Simulation summary

1. rock-salt magnesium oxide, substitutional Bi impurity at the Mg site, charge +1: r²SCAN displacement of Bi from the lattice site 0.00 Å